DD-r²SCAN run on alpha-quartz O2Si [P3221, #154], point defect Cu_i, net spin moment: 1 μB for charge +2, 0 μB for charge +1, metastable defect configuration for charge +1 (remark: one vibration describes it poorly; such values missed their lab check) finished: Huang Rhys factor (charge +2, from the geometry of charge +1) = 70, effective phonon energy (charge +2, along the +2/+1 configuration coordinate) = 17 meV, Huang Rhys factor (charge +1, from the geometry of charge +2) = 100, effective phonon energy (charge +1, along the +2/+1 configuration coordinate) = 11 meV, emission width at 0 K (electron capture at charge +2) = 0.52 eV, emission width at 0 K (hole capture at charge +1) = 0.51 eV
HISS run on 4H-CSi, point defect B_i, net spin moment: 0 μB for charge +3, 1 μB for charge +2, metastable defect configuration for charge +2 (remark: one vibration describes it poorly; such values missed their lab check) finished: Huang Rhys factor (charge +3, from the geometry of charge +2) = 16, effective phonon energy (charge +3, along the +3/+2 configuration coordinate) = 60 meV, effective phonon energy (charge +2, along the +3/+2 configuration coordinate) = 55 meV, emission width at 0 K (hole capture at charge +2) = 0.42 eV
HISS run on alpha-Al2O3 [R-3c, #167], point defect Hf_Al, N↑ − N↓ equivalent to 1 μB at q = 0 and 0 μB at q = -1 (remark: a lower electronic state was found; one vibration describes it poorly; such values missed their lab check) finished: Huang Rhys factor (charge 0, from the geometry of charge -1) = 53, effective phonon energy (charge 0, along the 0/-1 configuration coordinate) = 45 meV, Huang Rhys factor (charge -1, from the geometry of charge 0) = 39, effective phonon energy (charge -1, along the 0/-1 configuration coordinate) = 49 meV, emission width at 0 K (hole capture at charge -1) = 0.66 eV
r2SCAN meta-GGA run on β-N4Si3 [P63/m, #176], point defect O_i, N↑ − N↓ equivalent to 1 μB at q = -1 and 0 μB at q = -2 (remark: one charge is never the lowest (negative U); one vibration describes it poorly; from an extrapolated curve; such values missed their lab check) finished: Huang Rhys factor (charge -1, from the geometry of charge -2) = 56
HSE06 hybrid DFT run on 2H-AlN, point defect C_i, net spin moment: 0 μB for charge +2, 1 μB for charge +1, metastable defect configuration for charge +2 (remark: one vibration describes it poorly; such values missed their lab check) finished: Huang Rhys factor (charge +2, from the geometry of charge +1) = 15, effective phonon energy (charge +2, along the +2/+1 configuration coordinate) = 88 meV, Huang Rhys factor (charge +1, from the geometry of charge +2) = 16, effective phonon energy (charge +1, along the +2/+1 configuration coordinate) = 94 meV
DD-r²SCAN run on m-O2Zr, point defect Te_O, O site, CN = 3 (Zr), d_avg = 2.09 Å, M = 0 μB (q = +8), 1 μB (q = +7) (remark: it has rearranged away from the named sites; one charge is never the lowest (negative U); an unsure charge correction; one vibration describes it poorly; such values missed their lab check) finished: Huang Rhys factor (charge +8, from the geometry of charge +7) = 61, effective phonon energy (charge +8, along the +8/+7 configuration coordinate) = 34 meV, Huang Rhys factor (charge +7, from the geometry of charge +8) = 75, effective phonon energy (charge +7, along the +8/+7 configuration coordinate) = 29 meV, emission width at 0 K (electron capture at charge +8) = 0.40 eV
HISS run on diamond cubic Si [Fd-3m, #227], point defect Be_i, N↑ − N↓ equivalent to 0 μB at q = +2 and 1 μB at q = +1 (remark: one vibration describes it poorly; such values missed their lab check) finished: Huang Rhys factor (charge +2, from the geometry of charge +1) = 3.1, effective phonon energy (charge +2, along the +2/+1 configuration coordinate) = 26 meV, Huang Rhys factor (charge +1, from the geometry of charge +2) = 3.8, effective phonon energy (charge +1, along the +2/+1 configuration coordinate) = 22 meV, emission width at 0 K (hole capture at charge +1) = 0.02 eV
HISS run on monoclinic Ga2O3, point defect As_O, 3-coordinate O site, mean O–Ga bond length 1.91 Å, spin-only moments 0 μB (charge +1) and 1 μB (charge 0), charge +1 in a higher-lying local minimum (remark: a lower electronic state was found; one charge is never the lowest (negative U); one vibration describes it poorly; from an extrapolated curve; such values missed their lab check) finished: Huang Rhys factor (charge 0, from the geometry of charge +1) = 58
HSE06 hybrid DFT run on InGaZnO4 [P2/m], interstitial O, with its cations ordered, net spin 0 μB at charge +2 and 1 μB at charge +1 (remark: one vibration describes it poorly; from an extrapolated curve; such values missed their lab check) finished: Huang Rhys factor (charge +2, from the geometry of charge +1) = 47, Huang Rhys factor (charge +1, from the geometry of charge +2) = 150
DD-r²SCAN run on wurtzite GaN [P63mc], Ge on N's site, net spin 1 μB at charge +4 and 2 μB at charge +3, in a metastable form at charge +4 (remark: it has rearranged away from the named sites; one charge is never the lowest (negative U); the same atoms are lower as another defect; the spin is unsure; one vibration describes it poorly; such values missed their lab check) finished: Huang Rhys factor (charge +4, from the geometry of charge +3) = 34, effective phonon energy (charge +4, along the +4/+3 configuration coordinate) = 20 meV, Huang Rhys factor (charge +3, from the geometry of charge +4) = 84, effective phonon energy (charge +3, along the +4/+3 configuration coordinate) = 22 meV, emission width at 0 K (electron capture at charge +4) = 0.39 eV
HSE06 hybrid DFT run on hexagonal La2O3 [P-3m1], Mn on La's site, net spin 4 μB at charge 0 and 5 μB at charge -1 (remark: a lower electronic state was found; one vibration describes it poorly; such values missed their lab check) finished: Huang Rhys factor (charge 0, from the geometry of charge -1) = 49, effective phonon energy (charge 0, along the 0/-1 configuration coordinate) = 36 meV, Huang Rhys factor (charge -1, from the geometry of charge 0) = 93, effective phonon energy (charge -1, along the 0/-1 configuration coordinate) = 25 meV
HSE06 hybrid DFT run on zinc blende Si0.5Ge0.5 [F-43m, #216], point defect Y_Si, alloy with ordered site occupancy, spin-only moment 0 μ_B at charge state +1, 1 μ_B at charge state 0 (remark: one vibration describes it poorly; such values missed their lab check) finished: Huang Rhys factor (charge +1, from the geometry of charge 0) = 40, effective phonon energy (charge +1, along the +1/0 configuration coordinate) = 9 meV, Huang Rhys factor (charge 0, from the geometry of charge +1) = 27, effective phonon energy (charge 0, along the +1/0 configuration coordinate) = 7 meV, emission width at 0 K (electron capture at charge +1) = 0.03 eV